We ran DFT (r2SCAN) on β-disilver telluride and found that its density of states within about 0.4 eV of the Fermi level is 0.131 states/eV per atom.

When AlB3N4 [Imm2, no. 44] is calculated with DFT (LDA), the volume is 10 Å³ per atom.

When Fe2LuLaO6 [R32, no. 155] is calculated with DFT (LDA), the density of states within about 0.2 eV of the Fermi level is 0.651 states/eV per atom, the spin polarisation near the Fermi level is -57.40 % and the largest spin moment on one atom is 2.219 μB.

When PtNa2GeO4 [P-3m1, no. 164] (with the lattice vectors of Na2NiGeO4) is calculated with DFT-PBE, the density of states within about 0.2 eV of the Fermi level is 0.442 states/eV per atom.

We ran PET-OMAD-S+D3(BJ) (machine-learned potential) on ordered Hg0.5Zn0.5Se0.5Te0.5 [R3m, no. 160] (biaxial ε_∥ = +1.2%, (0001) plane) and found that its lowest optical phonon at the zone centre (negative if imaginary) is 25.06 cm⁻¹.

When GaTiSb [Fdd2, no. 43] (biaxial ε_∥ = +0.8%, (010) plane) is calculated with DFT-PBEsol, the lattice constant a is 5.298 Å, the lattice constant b is 9.171 Å, the lattice constant c is 8.972 Å, the density is 7.294 g/cm³, the mean distance to the nearest neighbour is 2.729 Å and the shortest distance from Ti to its first shell of neighbours is 2.717 Å.

When GaInS3 [R32, no. 155] is calculated with DFT (r2SCAN), the hole mass (harmonic mean over directions) is 0.660 m_e, the shear modulus (Hill average) is 29.73 GPa, the Young's modulus (Hill average) is 80.27 GPa, the elastic constant C11 is 143.0 GPa and the elastic constant C12 is 80.58 GPa.

We ran DFT (r2SCAN) on Co4Mn3LiO12 [Im-3, no. 204] and found that its calculated gap between filled and empty bands at the mesh's k-points, which can be wider than the band gap (0 if under 0.1 eV) is 0.00 eV.

When ordered Y2S0.5Se0.5Te2 [C2/m, no. 12] (at p = 4 GPa) is calculated with PBE+D3(BJ) (remark: doubtful), the density of states within about 0.2 eV of the Fermi level is 0.109 states/eV per atom.

When AlGa2As3 [I-4m2, no. 119] (uniaxially strained by +3% along [110]) is calculated with GW (G0W0@PBE), the calculated smallest direct gap is 1.208 eV.

We ran SevenNet-0 (machine-learned potential) on MnNiSrAs2 [I-4m2, no. 119] and found that its shear modulus (Hill average) is 22.59 GPa, its Young's modulus (Hill average) is 59.32 GPa, its elastic constant C11 is 97.39 GPa, its elastic constant C12 is 34.07 GPa, its elastic constant C13 is 42.63 GPa and its elastic constant C33 is 56.55 GPa.

When diamond (carbon) (biaxial ε_∥ = +3.6%, (001) plane) is calculated with PET-MAD-S 1.6 (machine-learned potential), the lowest optical phonon at the zone centre (negative if imaginary) is 1191 cm⁻¹.